Simulation summary

Within ωB97M-V//ωB97X-D3(BJ), the reactant adduct in the vapor-phase protolysis step MoF5 + HI → MoF4I + HF (spin multiplicity 2) (remark: not checked against measurements) is found to have a ΔH_298 with respect to the isolated reactants of -22.1 kJ/mol.
Within PW6B95-D3(BJ)//ωB97X-D3(BJ), the reactant complex (RC) for AlCl3 + (CH3)2NNH2 → Al(CH3N(CH3)NH)Cl2 + HCl (protolysis, gas phase) (2S+1 = 1) (remark: not checked against measurements) is found to have a ΔH_298 with respect to the isolated reactants of -176.8 kJ/mol.